DFT results

crystal & symmetry & case & functional & density of states N(E) averaged over approximately E$_F$ ± 0.4 eV [states/eV per atom] \\
\hline
CaCr$_2$B$_6$ & No. 71 & neutral boron-site vacancy (VB) (site 1 of 2), supercell size: 27 atoms & r²SCAN & 0.385 \\
PtCuTe$_4$ & No. 10 & neutral copper-site vacancy (VCu), supercell size: 48 atoms & SCAN+rVV10 & 0.472 \\